- Y2Ge3N4O3, (100)-oriented film, about 8 Å thick (on the ordered crystal's own axes), with P for the outermost N: HSE03 theoretical smallest direct gap 0.665 eV
- L12 Fe3Pt in Pm-3m, Si substituting for Pt, 1 in 8: rMS-RPBEl (remark: doubtful) net spin moment of the cell 67.29 μB
- Y2HfRh2 in P4/mbm, (100) facet, 6.9 Å film: v2-sregTM work function 3.41 eV
- Ba3MgAg2 in P4/mmm, neutral vacancy on the Ag sublattice, 24-atom cell, from the pure elements: PBEsol+D3(BJ) (remark: doubtful: it includes the strain energy of another functional's geometry) formation energy 0.50 eV
- Hf5VNb2Co4 in I4/mmm: GGA-PBEsol volume 16.0 Å³/atom
- FeCoB2 in Amm2: DFT-LDA (remark: doubtful: it includes the strain energy of another functional's geometry) energy of mixing from FeB and CoB in the Cmcm structure 1.187 meV/atom
- Ga6PSb5 in P3m1, neutral vacancy on the Ga sublattice (site 4 of 6), 36-atom cell: r2SCAN meta-GGA mean outward shift of the defect site's first shell of neighbours -0.329 Å, largest shift of a host atom 0.340 Å
- YZr2Ga in Cmcm, (010) facet, 10.3 Å film: r2SCAN meta-GGA surface energy 0.88 J/m2
- Cs2CaH4 in I4/mmm, neutral H vacancy (1-fold site), 35-atom cell: GGA-PBEsol net spin moment of the cell 1 μB, largest spin moment on one atom 0.033 μB
- ordered BaAs2.5P0.5 in Cm: r2SCAN meta-GGA hole mass (harmonic mean over directions) 0.559 m_e, shear modulus (Hill average) 22.20 GPa, Young's modulus (Hill average) 56.20 GPa, energy of mixing from BaP3 and BaAs3 in the C2/m structure 6.628 meV/atom, Poisson's ratio (Hill average) 0.266, longitudinal speed of sound in a polycrystal 3.704 km/s
- TiIrCo4 in F-43m: GGA-PBEsol density of states within about 0.4 eV of the Fermi level 1.254 states/eV per atom, spin polarisation near the Fermi level -51.61 %, shear modulus (Hill average) 106.2 GPa, Young's modulus (Hill average) 278.3 GPa, elastic constant C11 373.9 GPa, elastic constant C12 180.1 GPa
- CaB2SiO6 in R-3: MACE-MPA-0+D3(BJ) (machine-learned potential) formation energy -2.92 eV/atom